DFT results

Compound & Symmetry & System & Functional & Lowest zone-center optical phonon frequency (negative if imaginary) [1/cm] \\
\hline
La$_6$IrO$_{12}$ & R$\bar{3}$, rhombohedral & +0.8% uniaxial strain along [0001] & PBEsol & 84.40 \\
CrB-type YGe & Cmcm & -2.4% uniaxial strain along [100] & PET-OMat-S (machine-learned potential) & 100.2 \\